First-principles data

According to r2SCAN+rVV10, Cmcm NiB(010) on P3121 Te(10-10) (remark: this method failed a lab check: work of separation) has a work of separation per unit area of 1.03 J m-2.
At the r2SCAN+rVV10 level, I-42d MgSiAs2(001) on C2/m Ga2O3(100) shows a work of separation per unit area of 0.753 J m-2, a minimum interfacial distance of 2.03 Å and an interfacial dipole shift of 0.460 eV.
At the r2SCAN+rVV10 level, a film of Ni (111) on Tc (0001) shows a work of separation per unit area of 4.55 J m-2, a minimum interfacial distance of 2.42 Å and an interfacial contact potential of 0.390 eV.
At the r2SCAN+rVV10 level, a film of RbHoSe2 (10-14) on rhombohedral Al2O3 (0001) shows a work of separation per unit area of 1.16 J m-2, a minimum interfacial distance of 2.40 Å and an interfacial dipole shift of -0.246 eV.
According to r2SCAN+rVV10, a film of In (101) on TmAu (110), coincidence cell 4 has a work of separation per unit area of 1.83 J m-2, a minimum interfacial distance of 2.91 Å and an interfacial contact potential of 0.395 eV.
According to r2SCAN+rVV10, a film of HfPdSn (100) on SrTiO3 (100) has a work of separation per unit area of 1.50 J m-2, a minimum interfacial distance of 2.04 Å and an interfacial dipole shift of 0.409 eV.
According to r2SCAN+rVV10, a film of Na3OCl (110) on BaSiN2 (010) has a work of separation per unit area of 0.971 J m-2, a minimum interfacial distance of 2.29 Å and an interfacial dipole shift of -0.00877 eV.
According to r2SCAN+rVV10, Fm-3m NbC(100) on P4/mmm TiAl(001) has a work of separation per unit area of 4.19 J m-2, a minimum interfacial distance of 2.12 Å and an interfacial contact potential of -0.992 eV.
At the r2SCAN+rVV10 level, a film of Sr (0001) on FeSi (100) (remark: this method failed a lab check: work of separation) shows a work of separation per unit area of 2.11 J m-2.
According to r2SCAN+rVV10, a film of Au (111) on SrCaSi (100) (remark: this method failed a lab check: work of separation) has a work of separation per unit area of 1.95 J m-2.
At the r2SCAN+rVV10 level, the TaN-terminated Ta2N (−12−11)/Cu (001) interface shows an interface separation energy of 3.35 J m-2, an adhesion energy Wad (capped at twice the metal's surface energy) of 3.35 J m-2, a wetting angle of 48.9 ° and an interfacial distance of 2.08 Å.
At the r2SCAN+rVV10 level, a film of Sr2Ru3O10 (10-1) on ZrAl3 (001) shows a work of separation per unit area of 5.36 J m-2, a minimum interfacial distance of 1.79 Å and an interfacial contact potential of 0.996 eV.